Calculated properties

[GFN1-xTB (tight binding)] Mo2S3Se [P-3m1], +2% biaxial strain in the (0001) plane (remark: doubtful: it relaxed to a cell whose proportions differ from the given one's by over 8%): calculated E_g (direct) = 0.901 eV
[PBEsol] Ag5AuIn2 [C222], -1.6% uniaxial strain along [010] (remark: doubtful): strain energy E_s = 0.856 meV atom⁻¹
[PBE] body-centered cubic Mg: D_calc = 1.773 g cm⁻³, mean nearest-neighbour distance = 3.092 Å, a = 3.571 Å, mean distance d_avg of the 8 nearest atoms from the Mg site = 3.092 Å; vs experimental value: Mg (P63/mmc): density 1746 kg/m³ (293 K)
[PBEsol] K4SnS4 [P-43m]: minimum optical phonon frequency ω_min at the Γ point (imaginary modes negative) = 45.17 cm⁻¹, average ε_∞ = 3.703, n_∞ (orientational average) = 1.924, signed birefringence (n_ε − n_ω) = 0.000
[MACE-MPA-0+D3(BJ) (machine-learned potential)] Sb2SSeI2 [Pmn21], +2.4% uniaxial strain parallel to [010]: average volume per atom = 31.4 A^3/atom
[PBE] Mg4HfZrO8 [C2/m]: calculated E_gap = 4.00 eV
[PBE] Pb2TeSe, sheet (remark: doubtful): conduction band minimum below the vacuum level = 3.33 eV
[PBEsol] Cu3TeS3Cl [R3m], +1.5% shear strain between [1-100] and [11-20]: mean nearest-neighbour distance = 2.292 Å, minimum distance from Cl to its nearest neighbors = 2.426 Å, longest Cl–X distance (X = first-shell neighbor) = 2.429 Å
[PBEsol] InCuOTe [Pmm2]: DOS within ~0.2 eV of E_F = 0.308 states/eV per atom, mean Fermi velocity ⟨v_F⟩ = 4.175 10⁵ m/s
[PBE] B2AsSb [P-4m2], under biaxial strain of +2% in the (001) plane, other dimensions fixed: mean nearest-neighbour distance = 2.187 Å, minimum distance from Sb to its nearest neighbors = 2.269 Å, longest Sb–X distance (X = first-shell neighbor) = 2.269 Å
[PBE] NbP [P-6m2], (0001)-plane biaxial strain: +1.5%: DOS within ~0.2 eV of E_F = 0.311 states/eV per atom, mean Fermi velocity ⟨v_F⟩ = 3.151 10⁵ m/s, strain energy E_s = 5.848 meV atom⁻¹, mean in-plane stress (negative in compression) = 3.795 GPa
[PBE+D3(BJ)] WMoSe4 [P-6m2], (0001)-plane biaxial strain: +2.4%: effective mass of electrons = 0.73 m₀